DFT results

| Compound | Case | Theory | Remark | Result |
|---|---|---|---|---|
| uncovered (0001) face of cobalt | surface Co atom (bonded to 9 Co, and to Cl of the adsorbate; level with the adsorbate-free surface's top heavy atom; one of 9 alike) beside the adsorbed product of the step MoCl3* → MoCl2* + Cl* (earlier: MoCl5 dissociates at its bond to Cl, then the fragment gives Cl to the face), coverage 1.19 per nm² | RPBE ΔSCF on r2SCAN+rVV10 geometries | its lab check passed, but had no case like this; the product may have lower forms; about the mean of a spin-split line | E_B(Co 2p3/2) − E_B(substrate Co 2p3/2) -0.24 eV |
| bare CoSi2(111), ending in a Si-Co-Si trilayer | surface Co atom (bonded to 7 Si, and to Zr of the adsorbate; 0.6 Å below the adsorbate-free surface's top heavy atom; one of 3 alike) beside intact adsorbed ZrCp(NMe2)3, coverage 0.91 per nm² | RPBE ΔSCF on r2SCAN+rVV10 geometries | its lab check passed, but had no case like this; partly dissociated, with a bond stretched by over 18% | E_B(Co 2p3/2) − E_B(substrate Co 2p3/2) -0.17 eV |
| uncovered (111) face of aluminum | Co atom (bonded to 4 C, and to 3 Al of the surface) of intact adsorbed CoCp(CO)2, coverage 0.91 per nm² | r2SCAN ΔSCF on r2SCAN+rVV10 geometries | not checked against measurements; partly dissociated, with a bond stretched by over 18%; less sure for a transition metal in a compound | core-level Co 2p3/2 binding-energy shift (relative to Co bonded to 7 C in gaseous CoCp(CO)2, after adding the adsorbate-free surface's work function) -3.04 eV; initial-state part of the Co 2p3/2 shift (relative to Co bonded to 7 C in gaseous CoCp(CO)2, after adding the adsorbate-free surface's work function) -0.09 eV; final-state (screening) part of the Co 2p3/2 shift (relative to Co bonded to 7 C in gaseous CoCp(CO)2, after adding the adsorbate-free surface's work function) -2.95 eV |